Simulation summary

crystal & symmetry & system & functional & volume [Å³/atom] \\
\hline
orthorhombic GaCuAu$_4$ & No. 65 & - & r²SCAN+rVV10 & 15.9 \\
AlB2-type NbB$_2$ & - & - & WC & 9.1 \\
Ni4In5 & I4/mmm & - & DFT-PBEsol & 16.3 \\
tetragonal Cu$_4$Ni & No. 84 & at 12 GPa & DFT-r2SCAN & 10.6 \\
tetragonal Al$_3$CuCo$_3$Ru & No. 99 & - & DFT-PBEsol & 12.1 \\
hexagonal Sn$_2$S & No. 194 & - & DFT-HSE06 & 24.2 \\
Ni5PdSi3 & Amm2 & - & DFT-r2SCAN & 11.4 \\
Pb2SrCaSe4 & P2/m & - & DFT-PBEsol & 28.3 \\